Computed values

[PBEsol] As₂BeCs₄ in R-3m: ΔEf = -0.41 eV atom⁻¹
[r2SCAN] Heusler Co₂FeSn: ΔEf = -0.07 eV atom⁻¹
[PBEsol] CuHfMoTi in P4mm: ΔEf = -0.13 eV atom⁻¹
[PBEsol] InLaTe2 in R3m: ΔEf = -0.97 eV atom⁻¹
[r2SCAN] BaRbSb in P6₃/mmc: ΔEf = -0.78 eV atom⁻¹
[PBEsol] Al₂C₄TiV₅ in P3m1: ΔEf = -0.64 eV atom⁻¹
[HSE06] Se₂Te₂VW in P3m1 (remark: doubtful: it includes the strain energy of another functional's geometry): ΔEf = -0.50 eV atom⁻¹
[PBEsol] F₆InNaSr in P312: ΔEf = -3.05 eV atom⁻¹
[LDA] CCuNTe in R3m: ΔEf = 0.37 eV atom⁻¹
[MACE-MPA-0+D3(BJ) (machine-learned potential)] As₃GaIn₅PSb₂ in P1: ΔEf = -0.13 eV atom⁻¹
[MACE-MPA-0+D3(BJ) (machine-learned potential)] As₄GeK₄Si in I222: ΔEf = -0.43 eV atom⁻¹
[LDA+SOC] Hf₂NSn in R3m (remark: doubtful: it includes the strain energy of another functional's geometry): ΔEf = -1.29 eV atom⁻¹
[PBEsol] CdF₆Pt in R-3: ΔEf = -1.68 eV atom⁻¹
[LDA] Al₂Se₆Zn₃ in R3 (remark: doubtful: it includes the strain energy of another functional's geometry): ΔEf = -0.72 eV atom⁻¹
[HSE06] AgCaGa₃ in I-4m2 (remark: doubtful: it includes the strain energy of another functional's geometry): ΔEf = -0.36 eV atom⁻¹
[PET-OMat-S+D3(BJ) (machine-learned potential)] KS₂Y in P-3m1: ΔEf = -2.01 eV atom⁻¹
[PBEsol] LaGaSi in I41md: ΔEf = -0.77 eV atom⁻¹
[PET-OMat-S (machine-learned potential)] Ca₂LaRuSr in P4/mmm: ΔEf = -0.04 eV atom⁻¹
[LDA] PbPtSeTe in Pmn2₁: ΔEf = -0.27 eV atom⁻¹
[PET-OMAD-S (machine-learned potential)] Ti6PdIn in Pm-3: ΔEf = -0.26 eV atom⁻¹
[PBEsol] CaO₂Sr in P4/mmm, periodic 1/1 multilayer: ΔEf = -2.90 eV atom⁻¹
[PET-OMat-S (machine-learned potential)] N₃TaZn₂ in Cmc2₁: ΔEf = -0.56 eV atom⁻¹
[r2SCAN] Al₃As₄Ga₂P in R3m: ΔEf = -0.58 eV atom⁻¹
[HSE06+D3(BJ)] ZrTiSe4Br4 in C2: ΔEf = -1.25 eV atom⁻¹
[PBEsol] Al₂TaTi in P2/m: ΔEf = -0.13 eV atom⁻¹
[HSE06] CuAl2-type NiTa₂: ΔEf = -0.22 eV atom⁻¹
[PBEsol] AlC₂Zr in P4/mmm: ΔEf = -0.01 eV atom⁻¹
[PET-OMat-S (machine-learned potential)] AlAs₃B₃Sb in Pm: ΔEf = 0.10 eV atom⁻¹
[r2SCAN] BaGe₁₆Sr₇ in Pm (remark: doubtful: it includes the strain energy of another functional's geometry): ΔEf = -0.55 eV atom⁻¹
[PBEsol] Fe₄Hf₃Ni₂Ti₃ in I4/mmm: ΔEf = -0.36 eV atom⁻¹
[PET-MAD-S 1.6 (machine-learned potential)] BeCdHgS₄Zn in Pm: ΔEf = -0.79 eV atom⁻¹
[PBEsol] Ag₂AlGaO₄ in P-6m2, periodic 2/2 multilayer: ΔEf = -1.69 eV atom⁻¹